First-principles data

thermal ALD of RuAl on Al-terminated RuAl(100) from Ru(C6H6)(chd), then Al(CH3)3, then H2, doses: 10 Pa for 2 s then 100 Pa for 10 s then 100 Pa for 10 s, with 5 s purges, chd: 1,3-cyclohexadiene by a mean-field microkinetic model on rev-vdW-DF2 (worse than guessing on published processes) (remark: this model missed its lab check; growth from the precursor alone may be false; the model has no sink for the precursor's carbon, so any that stays limits growth; the cycles deposit an excess of the co-reactant's metal, with solid C favoured; the co-reactant alone keeps depositing its own metal) → net Al growth per cycle (400 °C) 2.5 atoms/nm², net Ru growth per cycle (400 °C) 0.078 atoms/nm²
thermal ALD of NiAl on Al/Ni-terminated NiAl(110) from Ni(CO)4, then Al(N(CH3)2)3, then H2, doses: 10 Pa for 2 s then 100 Pa for 10 s then 100 Pa for 10 s, with 5 s purges by a mean-field microkinetic model on rev-vdW-DF2 (worse than guessing on published processes) (remark: this model missed its lab check; growth from the precursor alone may be false; the model has no sink for the precursor's carbon, so any that stays limits growth; unlimited, CVD-like growth from an endless supply of gas, off the film's composition; the precursor alone deposits more if its residues can form a compound) → net Al growth per cycle (300 °C) 660 atoms/nm², net Ni growth per cycle (300 °C) 2800 atoms/nm²
thermal ALD of RhAl on Al/Rh-terminated RhAl(110) from Rh(acac)3, then Al(CH3CH(CH2)CH3)3, doses: 10 Pa for 2 s then 100 Pa for 10 s, with 5 s purges, acac: acetylacetonate by a mean-field microkinetic model on r2SCAN+rVV10//rev-vdW-DF2 (worse than guessing on published processes) (remark: this model missed its lab check; the model has no sink for the precursor's carbon, so any that stays limits growth; the cycles deposit an excess of the co-reactant's metal, with solid Al2O3 favoured; the co-reactant alone keeps depositing its own metal) → net Al growth per cycle (300 °C) 15 atoms/nm², net Rh growth per cycle (300 °C) 0.00 atoms/nm², net Al growth per cycle (400 °C) 480 atoms/nm², net Rh growth per cycle (400 °C) 0.00 atoms/nm²
thermal ALD of CoAl on Al/Co-terminated CoAl(110) from CoCp2, then Al(CH3)3, then H2, doses: 10 Pa for 2 s then 100 Pa for 10 s then 100 Pa for 10 s, with 5 s purges by a mean-field microkinetic model on r2SCAN+rVV10//rev-vdW-DF2 (worse than guessing on published processes) (remark: this model missed its lab check; the model has no sink for the precursor's carbon, so any that stays limits growth; the slab's lower magnetic state isn't used; no growth of CoAl, with solid C favoured; that may be false, as this functional puts deposition too far uphill) → net Al growth per cycle (300 °C) 0.00 atoms/nm², net Co growth per cycle (300 °C) 0.00 atoms/nm²
thermal ALD of IrAl on Al/Ir-terminated IrAl(110) from IrCp(CO)2, then AlCl3, then H2, doses: 10 Pa for 2 s then 100 Pa for 10 s then 100 Pa for 10 s, with 5 s purges by a mean-field microkinetic model on RPBE//rev-vdW-DF2 (worse than guessing on published processes) (remark: this model missed its lab check; the model has no sink for the precursor's carbon, so any that stays limits growth; self-limited growth, off the film's composition, with solid C favoured; not yet steady) → net Al growth per cycle (400 °C) 0.0065 atoms/nm², net Ir growth per cycle (400 °C) 0.35 atoms/nm²
thermal ALD of Al3Ti on Al-terminated Al3Ti(110) from Ti(N(CH3)2)2Cl2, then Al(CH3)2Cl, then H2, doses: 10 Pa for 2 s then 100 Pa for 10 s then 100 Pa for 10 s, with 5 s purges by a mean-field microkinetic model on r2SCAN+rVV10//rev-vdW-DF2 (worse than guessing on published processes) (remark: this model missed its lab check; growth from the precursor alone may be false; the model has no sink for the precursor's carbon, so any that stays limits growth; saturation is unsure, as dense layers rebuild the surface; the cycles deposit an excess of the co-reactant's metal, off the film's composition, with solid AlN favoured; the co-reactant alone keeps depositing its own metal; the precursor alone deposits more if its residues can form a compound) → net Al growth per cycle (400 °C) 130 atoms/nm², net Ti growth per cycle (400 °C) 0.42 atoms/nm²
thermal ALD of TiAl on Al-terminated γ-TiAl(110) from Ti(N(CH3)2)3Cp, then AlH3(N(CH3)3), doses: 10 Pa for 2 s then 100 Pa for 10 s, with 5 s purges by a mean-field microkinetic model on rev-vdW-DF2 (worse than guessing on published processes) (remark: this model missed its lab check; the model has no sink for the precursor's carbon, so any that stays limits growth; some by-products' volatility is assumed; saturation is unsure, as dense layers rebuild the surface; no growth of TiAl, with solid TiN favoured; that may be false, as this functional puts deposition too far uphill; not yet steady) → net Al growth per cycle (100 °C) 0.012 atoms/nm², net Ti growth per cycle (100 °C) 0.00 atoms/nm²
thermal ALD of CuAl2 on Al-terminated θ-CuAl2(001) from Cu(P(CH3)3)(acac), then Al(CH3CH(CH2)CH3)3, doses: 10 Pa for 2 s then 100 Pa for 10 s, with 5 s purges, acac: acetylacetonate by a mean-field microkinetic model on optB88-vdW//rev-vdW-DF2 (worse than guessing on published processes) (remark: this model missed its lab check; the precursor already loosens a ligand as it lands; the model has no sink for the precursor's carbon, so any that stays limits growth; saturation is unsure, as dense layers rebuild the surface; no growth of CuAl2, with solid C favoured; that may be false, as this functional puts deposition too far uphill; the co-reactant alone keeps depositing its own metal) → net Al growth per cycle (200 °C) 0.00 atoms/nm², net Cu growth per cycle (200 °C) 0.00 atoms/nm²
thermal ALD cycle ScCl$_{3}$ → purge → Al(CH$_{3}$)$_{3}$ → purge for Al$_{3}$Sc on the Al/Sc-terminated (111) surface of Al$_{3}$Sc, doses: 10 Pa for 2 s then 100 Pa for 10 s, with 5 s purges by a mean-field microkinetic model on r2SCAN+rVV10//rev-vdW-DF2 (worse than guessing on published processes) (remark: this model missed its lab check; saturation is unsure, as dense layers rebuild the surface; no growth of Al3Sc, with solid C favoured; that may be false, as this functional puts deposition too far uphill; the co-reactant alone keeps depositing its own metal) → net Al growth per cycle (300 °C) 0.73 atoms/nm², net Sc growth per cycle (300 °C) 0.00 atoms/nm²
AB-type thermal ALD process for Al$_{3}$Ta on Al-terminated Al$_{3}$Ta(110) (A = TaCp(CO)4, B = AlH(CH$_{3}$)$_{2}$), doses: 10 Pa for 2 s then 100 Pa for 10 s, with 5 s purges by a mean-field microkinetic model on r2SCAN+rVV10//rev-vdW-DF2 (worse than guessing on published processes) (remark: this model missed its lab check; the model has no sink for the precursor's carbon, so any that stays limits growth; the cycles deposit an excess of the co-reactant's metal, with solid Al4C3 favoured; the co-reactant alone keeps depositing its own metal) → net Al growth per cycle (400 °C) 5200 atoms/nm², net Ta growth per cycle (400 °C) 0.00 atoms/nm²